Calculated properties

Task: estimate the ωB97X-D3(BJ) result for the gas-phase reaction Ru(cyclo[CHCHCHCHN])(EtCp) + C6H5OH → Ru(OC6H5)(cyclo[CHCHCHCHN]) + EtCpH (second reactant: a molecular model of a phenolic hydroxyl; surface modeled: an oxidised carbon mask, or a resist; EtCpH: 1-ethylcyclopentadiene).
Answer: H-C distance (new bond in the second product) 1.11 Å and H-C Mayer bond order (new bond in the second product) 0.92

Q: What does r2SCAN give for an isolated [001] nanowire with a diameter of 0.86 nm, made of PdSi (palladium monosilicide) [Pnma, no. 62] (24 atoms per repeat, as Pd12Si12) (remark: partly reconstructed from the ideal cut)?
A: The density of states at the Fermi level is 0.299 states/(eV atom).

Q: What does HSE06 on r2SCAN geometries give for an O atom (bonded to 1 Ga and 2 Zn; 2.77 Å from the defect) at an O vacancy holding two H (charge 0; as two H on metals; the missing O was bonded to 2 Ga and 2 Zn; nearest metals Zn at 1.9 Å, Ga at 2.0 Å, Ga at 2.1 Å, Zn at 2.4 Å and Zn at 3.4 Å) in amorphous mixed oxide of indium, gallium and zinc in the atomic proportions 1:3:2 (remark: such values missed their lab check; a learned potential made the glass)?
A: The quadrupole coupling C_Q of ¹⁷O is 4.27 MHz.

Q: What does TASK give for a C dangling bond (backed by three Si, a C adatom over a second-layer C) with added NH2 near the interface of SiO2 on the polar faces of 4H-SiC (0.4 Å into the amorphous SiO2 from interface 1, the Si face, (0001), of 4H-SiC against SiO2) (remark: one site in one model; a lower structure may be missing; the passivant also bonds to other atoms; the defect moves or rebonds away from this site; its depth differs with its charge; the same calculation in HSE06 missed its lab check)?
A: The transition level above valence band of 4H-SiC (+1/0) is 1.37 eV.

Q: What does r2SCAN give for a V_O–H complex near the interface of Al2O3 with In-terminated InAs(001) (0.4 Å into the amorphous Al2O3 from interface 1, the upper cation-terminated (001) face of InAs against Al2O3) (remark: one site in one model; one charge is only metastable; includes a wider rearrangement of the stack; the same calculation in HSE06 missed its lab check)?
A: The transition level above valence band of InAs (+1/0) is 1.28 eV and the transition level above valence band of InAs (+1/-1) is 1.05 eV.

Task: estimate the r2SCAN+rVV10 result for an O atom (bonded to 2 H, and to 2 Hf of the surface; donating an H bond to O) of intact adsorbed H2O on clean m-HfO2(001) (coverage 0.95 per nm²) (remark: the surface is metastable, as it has a lower form; at best metastable, as a reacted form is lower).
Answer: shortest bond length O-H 0.97 Å, longest bond length O-H 1.01 Å, shortest bond length O-Hf (to the surface) 2.30 Å, longest bond length O-Hf (to the surface) 2.50 Å, hydrogen-bond length from H to its acceptor (donated to O) 1.68 Å and height above the adsorbate-free surface's top heavy atom 0.7 Å

Q: What does harmonic transition-state theory on r2SCAN+rVV10//rev-vdW-DF2 give for the step SiI3CH3* → CH3* + SiI3* on the (131) surface of C54-TiSi2 (a < b < c) with Si/Ti termination (remark: the same calculation in rev-vdW-DF2 missed its lab check on barriers; an adsorbate has partly split; it probably has a faster way to split; only an estimate, as no saddle converged)?
A: The log10 of the forward rate constant in s⁻¹ (200 °C) is 5.5, the log10 of the forward rate constant in s⁻¹ (300 °C) is 6.7 and the log10 of the forward rate constant in s⁻¹ (400 °C) is 7.6.

Q: What does r2SCAN give for one impact of a neutral 5 eV H atom on bare amorphous InGaZnO4 (incident along the normal, aimed at a point 0.1 Å from the highest In atom, on a line that passes 1.69 Å from O at the top and 0.10 Å from In 1.2 Å below the top, slab at 0 K, at the moment of the greatest force on the projectile) (remark: not checked against measurements; one trajectory, not a mean; a learned potential made the glass)?
A: The potential energy (relative to the slab at rest and the projectile far away) is 4.92 eV.

Q: What does DD-PBE0 on HSE06 geometries give for Ca on Al's site next to interstitial Cu in α-Al2O3 [R-3c] (charge +1, spin 1/2, about C1 symmetry, nucleus: O with 4 Al at 1.88 to 2.09 Å and 1 Cu at 2.02 Å, 2.02 Å from the atom with the most spin)?
A: The isotropic ¹⁷O hyperfine coupling a is -12.9 MHz, the axial ¹⁷O hyperfine coupling b (A∥ = a + 2b) is -6.18 MHz, the quadrupole coupling eQVzz/h of ¹⁷O is 1.79 MHz and the net spin on the atom (in its Voronoi cell) is 0.026 electrons.

Q: What does optB88-vdW//rev-vdW-DF2 give for surface-bound CH3CH2CH2 on aluminum-terminated Ni2Al3(10-11) (remark: the same calculation in rev-vdW-DF2 missed its lab check)?
A: The formation energy (against CH4(g) and H2(g)) is 0.95 eV.

Task: estimate the RPBE on r2SCAN geometries result for substitutional rhenium on an tantalum site in a-TaB2 (mean over sites) (remark: not checked against measurements; a learned potential made the glass; sites were chosen for an easy hop of the host's atom).
Answer: binding energy to a neighbouring Ta vacancy (positive if they attract) -0.02 eV, barrier to hop into a neighbouring Ta vacancy 1.54 eV and activation energy of the vacancy hop relative to Ta's own (barrier difference less binding) -0.28 eV

Task: estimate the r2SCAN+rVV10 result for polar orthorhombic (Pca21) Hf0.5Zr0.5O2 with Er on 6.25% of the cation sites and compensating vacancies on 1.56% of the O sites ((111) film at -2% biaxial strain, one quasi-random Hf15Zr15Er2O63 cell, uniform polarization reversal with the polar and spacer layers swapping roles) (remark: 4f levels left out).
Answer: volume per cation site (at the transition state) 33.32 Å³ and computed band gap (at the transition state) 4.07 eV

Q: What does r2SCAN ΔSCF on r2SCAN+rVV10 geometries give for a surface Zr atom (bonded to 6 O, and to I of the adsorbate; 1.6 Å below the adsorbate-free surface's top heavy atom) beside intact adsorbed EtI on (-111)-oriented monoclinic ZrO2 after surface hydroxylation (4.5 × 10¹⁴ OH/cm² in bridging sites) (coverage 0.75 per nm²) (remark: its lab check passed, but had no case like this; its calibration, in a metal, may not carry over; less sure for a transition metal in a compound)?
A: The core-level Zr 3d5/2 binding energy (from the vacuum level of the adsorbate-free surface, calibrated to one measured line) is 185.85 eV.

Task: estimate the HSE06 result for phosphorus-site gallium in InP (indium phosphide) (charge +3, spin 1/2, about Cs symmetry, nucleus: In with 4 P at 2.53 to 2.63 Å, 3.66 Å from the atom with the most spin, mean of 2 alike) (remark: this charge is never the stable one).
Answer: net spin on the atom (in its Voronoi cell) 0.003 electrons, net s spin on the atom (in its PAW sphere) 0.001 electrons and net p spin on the atom (in its PAW sphere) 0.001 electrons

Q: What does rev-vdW-DF2//r2SCAN+rVV10 give for the reaction O-SiH2(NHtBu)* + HCOOH → O-SiH2(O2CH)* + tBuNH2 (co-reactant's ligand exchange; following O-H* + SiH2(NHtBu)2 → O-SiH2(NHtBu)* + tBuNH2; the grafted Si is bonded to one O of the surface) on hydroxylated α-cristobalite SiO2(101) (single silanols, 4.9 OH/nm²) (1.63 nm² cell) (remark: not checked against measurements; the by-product is still bonded)?
A: The reaction energy (from the separated reactants to the adsorbed products, before desorption) is -0.37 eV and the desorption energy of the gaseous product is 0.43 eV.

Task: estimate the G0W0@ωB97X-D3(BJ)//ωB97X-D3(BJ) result for gaseous AlMe(dmae) (name: (2-dimethylaminoethoxo)(methyl)aluminium) (remark: not checked against measurements).
Answer: binding energy of occupied level 25 (counted from the highest, with levels of like energy grouped) 30.2 eV

Q: What does r2SCAN give for the vacancy-hydrogen pair (V_Sb–H_i) in GaSb (gallium antimonide) (in its lowest form at each charge) (remark: not checked against measurements)?
A: The relaxation volume (charge +2, Fermi level at the valence band top) is 17.0 Å³, the relaxation volume (charge +2, Fermi level at the conduction band bottom) is 62.3 Å³, the slope of the formation energy with tensile biaxial strain in the (001) plane (charge +2, Fermi level at the valence band top) is -65 meV/%, the slope of the formation energy with tensile strain under uniaxial stress along [110] (charge +2, Fermi level at the valence band top, minimum over orientations) is -35 meV/% and the slope of the formation energy with tensile strain under uniaxial stress along [110] (charge +2, Fermi level at the valence band top, maximum over orientations) is -29 meV/%.

Q: What does LAK on r2SCAN geometries give for an O atom (bonded to 2 Ga and 1 Zn; 3.18 Å from the defect) at an O vacancy (charge 0; the missing O was bonded to 1 Ga and 2 Zn; nearest metals Ga at 1.5 Å, Zn at 1.7 Å, Zn at 2.2 Å, Zn at 3.1 Å and Zn at 3.2 Å) in amorphous mixed oxide of indium, gallium and zinc in the atomic proportions 1:1:4 (remark: such values missed their lab check; a learned potential made the glass)?
A: The quadrupole coupling C_Q of ¹⁷O is 3.01 MHz.

Q: What does PBEsol on rescaled r2SCAN geometries give for an additional Ar atom in a-WN (in one cell, at the most stable site, with nearby atoms W 2.54, N 2.59, N 2.62, N 2.64, N 2.68, W 2.90, W 2.92, W 3.15, W 3.19 Å away, without zero-point energy) (remark: not checked against measurements; a most stable site has a host atom moved to another place, and a lower one may have been missed; a learned potential made the glass)?
A: The solution energy at the most stable site (per atom, from Ar gas) is 4.30 eV.

Q: What does HSE06 on r2SCAN geometries give for an O atom (bonded to 2 Ga and 1 Zn; 2.57 Å from the defect) at interstitial H (charge -1; as a hydroxyl; nearest metals Zn at 2.4 Å, In at 2.6 Å, Ga at 2.6 Å, Ga at 2.6 Å and Zn at 2.7 Å) in amorphous mixed oxide of indium, gallium and zinc in the atomic proportions 1:3:6 (remark: such values missed their lab check; a learned potential made the glass; metals trap two of the electrons, and in HSE06 such forms are almost never as stable as charge +1)?
A: The quadrupole coupling C_Q of ¹⁷O is 5.22 MHz.

Task: estimate the r2SCAN result for an O atom (bonded to 3 In and 1 Zn; 2.58 Å from the defect) at an O vacancy holding one H (charge +1; as H on metal; the missing O was bonded to 3 In and 1 Zn; nearest metals In at 1.8 Å, In at 2.0 Å, Zn at 2.2 Å, In at 2.4 Å and In at 3.4 Å) in amorphous ternary oxide containing indium and zinc in a mole ratio of 5 to 1 (remark: not checked against measurements; a learned potential made the glass; includes a lasting rearrangement of the glass; without the cell's charged background, about 0.2 eV higher per unit of positive charge; with the core hole its sign may differ).
Answer: initial-state O 1s binding-energy shift (relative to its element's mean in the defect-free film) 0.31 eV and initial-state O 1s binding-energy shift (relative to the same atom without the defect) 0.16 eV

Q: What does ωB97M-V//ωB97X-D3(BJ) give for an intermediate of the gas-phase ligand exchange Ir(acac)(cod) + BCl3 → Ir(cod)Cl + BCl2OC(CH3)(CHC(CH3)(O)) (singlet, with both the old and the new bonds; acac: acetylacetonate, cod: 1,5-cyclooctadiene) (remark: not checked against measurements)?
A: The enthalpy at 298 K relative to the separated reactants is -52.4 kJ/mol.

Task: estimate the r2SCAN on HSE06 geometries result for aluminum-site titanium in AlN (aluminum nitride) (charge -1, spin 1, about C3v symmetry, nucleus: Al with 4 N at 1.89 to 1.93 Å, 4.73 Å from the atom with the most spin) (remark: the isotropic part lacks core polarization).
Answer: isotropic ²⁷Al hyperfine coupling a -0.39 MHz and axial ²⁷Al hyperfine coupling b (A∥ = a + 2b) 0.09 MHz

Task: estimate the rev-vdW-DF2 result for the reaction HCHO* → HCO* + H* on Mo(110) precovered with 2.3 (EtCp) per nm² (1.75 nm² cell) (remark: this method missed its lab check on clean surfaces' barriers).
Answer: activation barrier from the adsorbed reactant 0.68 eV and reverse activation barrier from the separately adsorbed products 1.00 eV

Task: estimate the HISS result for a Si DB (N_3 back-bonds) with added Br, Si3N4 on polar GaN, near-interface (1.0 Å into the amorphous Si3N4 from interface 2, the N face, (000-1), of GaN against Si3N4) (remark: one site in one model; the site was built around H, so may be tight; a lower structure may be missing; the passivant doesn't stay bonded at the defect; the defect moves or rebonds away from this site; a nearby site is lower; a lower state of another sort isn't counted; its rebonding leaves an atom further out short of a bond; not checked against measurements).
Answer: binding energy (positive if bound) relative to a free Br atom (Fermi level at the VBM of GaN) 2.82 eV

Q: What does ωB97M-V/C-PCM//B3LYP-D4 give for the oxidative attack of H2O2 on the Ga–P bond of the Ga(OH)2(H2O)–PH2 cluster model of GaP in water (1 further explicit water, etchant at 1 mol/L, multistep oxidation) (remark: this method missed its lab check; probably too high, as this functional overestimates saddles with a long O-O bond; includes the metal's uptake of water; the metal may hold too few waters)?
A: The Gibbs energy of the third transition state relative to the separated reactants (P-O forms, Ga-P breaks, O-O breaks and H transfer, 25 °C) is 87.8 kJ/mol.

Task: estimate the r2SCAN on HSE06 geometries result for the aluminum-lithium pair (Al_Ga–Li_Ga) in monoclinic gallium(III) oxide (charge 0, spin 1, on the Ga site with 4 O at a mean 1.84 Å and the Ga site with 6 O at a mean 2.00 Å, about C1 symmetry, nucleus: O with 3 Ga at 1.85 to 1.99 Å, 3.94 Å from the atom with the most spin).
Answer: quadrupole coupling eQVzz/h of ¹⁷O 3.00 MHz and net spin on the atom (in its Voronoi cell) 0.153 electrons

Q: What does HSE06 give for interstitial silver in 4H-silicon carbide [P6_3mc, no. 186] (4H polytype, charge 0, spin 1/2, about Cs symmetry, nucleus: C with 4 Si at 1.87 to 1.96 Å and 1 Ag at 2.30 Å, 1.96 Å from the atom with the most spin, mean of 2 alike) (remark: this charge is never the stable one)?
A: The principal ¹³C hyperfine value (smallest in size) is 22.8 MHz, the principal ¹³C hyperfine value (middle in size) is 22.9 MHz, the principal ¹³C hyperfine value (largest in size) is 33.6 MHz and the core-polarization part of the isotropic ¹³C hyperfine coupling is -2.57 MHz.

Q: What does HSE06 ΔSCF on r2SCAN geometries give for an O atom (neighbours Ga at 1.82 Å (which has 4 O), Ga at 1.94 Å (5 O), Ga at 1.96 Å (5 O); 2.17 Å from the defect) at an O vacancy (charge +2; the missing O was bonded to 2 In and 1 Ga; nearest metals Ga at 2.1 Å, In at 2.2 Å, In at 2.4 Å, Ga at 2.9 Å and Ga at 3.4 Å) in amorphous In-Ga oxide (In:Ga = 1:2) (remark: not checked against measurements; a learned potential made the glass; without the cell's charged background, about 0.2 eV higher per unit of positive charge)?
A: The core-level O 1s binding-energy shift (relative to its element's mean in the defect-free film) is 0.28 eV.

Task: estimate the RPBE//r2SCAN+rVV10 result for the reaction H(g) → H(surface) on MoS2 monolayer with an H adatom density of 5.7 nm⁻² (1.40 nm² cell) (remark: not checked against measurements; a rebuilt layer, which a real surface needn't reach; its electronic state is in doubt).
Answer: mean reaction energy (from zero up to this coverage) -1.18 eV

Q: What does PBEsol give for the band of the symmetric N-C stretch of CH3 bonded to N (3 modes per cell) at the reacting site after the step O-H* + Hf(NMe2)4 → O-Hf(NMe2)3* + HNMe2 on Si0.5Ge0.5(100), with OH on each dimer's Si and H on its Ge, on alternate sides of the row (1.2 nm² cell) (remark: one random arrangement of the alloy; the product may have lower forms)?
A: The harmonic wavenumber (intensity-weighted mean) is 953 cm-1.

Q: What does LAK on r2SCAN geometries give for an O atom (of a hydroxyl; neighbours Zn at 1.96 Å (which has 4 O), Zn at 1.99 Å (4 O), In at 2.18 Å (4 O); H at 1.008 Å; 1.01 Å from the defect) at interstitial H (charge +1; as a hydroxyl; nearest metals Zn at 2.4 Å, Zn at 2.4 Å, In at 2.6 Å, Ga at 2.7 Å and In at 2.9 Å) in amorphous In-Ga-Zn oxide (In:Ga:Zn = 5:1:6) (remark: such values missed their lab check; a learned potential made the glass)?
A: The quadrupole coupling C_Q of ¹⁷O is -3.91 MHz and the field-gradient asymmetry η is 0.55.